Formula & Space group & Case & lab value & Theory & Remark & Result \\
\hline
Y3Sc4N7 & R3m & Al substituting for Y (site 3 of 3), 1 in 9 & - & r²SCAN & - & cell parameter a 3.283 Å; c-axis length 56.27 Å; mean dopant-site bond length (CN = 6) 2.249 Å; relative change in mean atomic volume -2.072 % \\
rhombohedral Sb & R-3m & (0001) surface, 7.4 Å film & Sb (R-3m): work function 4.55 eV (polycrystal, preferred literature value) & GGA-PBEsol & doubtful & E$_{vac}$ − E$_F$ 4.4 eV \\
Bi3 S2 Sc1 Se2 Te2 & - & 2D sheet & - & HSE & doubtful & ionization potential 6.4 eV \\
(11$\bar{2}$0)-oriented B2 N1 P1 surface & R3m, rhombohedral & 4.4 Å slab & - & LAK & doubtful: it includes the strain energy of another functional's geometry & surface energy 1.0 J/m² \\
rock-salt TlBr & Fm-3m & neutral H interstitial, 32-atom cell & - & GGA-PBE & - & total spin magnetic moment of the cell 1 Bohr magnetons \\
HfZrP2Cl2 & Pm & sheet, 1 layer & - & GGA-PBE & doubtful & ionization potential 6.8 eV \\
β-trisilicon tetranitride & P6$_3$/m, hexagonal & neutral nitrogen vacancy (site 1 of 2), 28 atoms per supercell & undoped Si3N4 (amorphous): band gap 5.0 eV (stoichiometric) & DFT-LDA & - & calculated largest gap near E$_F$ 2.274 eV; calculated electronic gap between occupied and empty levels 0.000 eV \\
tricobalt tetraselenide (Co$_3$Se$_4$) & C2/m, monoclinic & (001) face, 5.3 Å slab & - & GGA-PBEsol & - & mean nearest-neighbour distance 2.183 Å; geometric slab thickness excluding atomic radii 4.436 Å; separation of the closest pair of atoms 2.143 Å \\